triclinic BeZr4Ta2Br12 (P-1, No. 2) / r2SCAN+rVV10 / bulk modulus 30 GPa
monoclinic ScAl3N4 (Cm, No. 8) / HSE / computed band gap 5.03 eV
rhombohedral Ra5N3 (R-3m, No. 166), (0001) slab / r²SCAN (remark: on the second side of (0001), C next to Ra, H to N) / energy of CH4's fragments side by side in r2SCAN -0.37 eV
triclinic Ca12CuMg5Ir6O36 (P-1, No. 2) / r²SCAN / formation energy -2.25 eV/atom